Calculated properties

Q: What does r2SCAN ΔSCF on r2SCAN+rVV10 geometries give for an Al atom (bonded to 3 C, and to O of the surface) of intact adsorbed AlMe3 on hydroxylated MgO(111), with 13.1 bridging OH per nm² (coverage 1.09 per nm²) (remark: its lab check passed, but had no case like this; its calibration, in a metal, may not carry over)?
A: The Al 2p3/2 binding energy (referenced to the vacuum level of the adsorbate-free surface, calibrated to one measured line) is 75.54 eV.

Q: What does scalar-relativistic CCSD(T) give for an isolated neutral As–Ir atom pair (lowest electronic state found, head-on collision, vs. center-of-mass energy) (remark: not checked against measurements)?
A: The closest-approach distance at 1000 eV is 0.676 Å and the closest-approach distance at 3000 eV is 0.501 Å.

Task: estimate the RPBE//rev-vdW-DF2 result for the reaction NH2* + O* → NH* + OH* on Si-terminated C49-TiSi2(021) (axes a < c < b) (remark: not checked against measurements).
Answer: reaction energy with each species adsorbed separately 0.52 eV

Q: What does ωB97M-V//ωB97X-D3(BJ) give for the gas-phase dissociative electron attachment e⁻ + WCl5(NCMe) → WCl4(NCMe)⁻ + Cl (NCMe: acetonitrile) (remark: not checked against measurements)?
A: The thermodynamic threshold (T = 0 K) is 0.54 eV.